Computed values

With PBE, we obtain for MgHg3S2O2 (P3m1) (remark: doubtful: the cell and its end members may not have kept one structure) an excess enthalpy over a mechanical mixture of P3m1 MgHg3O4 and P3m1 MgHg3S4 of 74.90 meV per atom.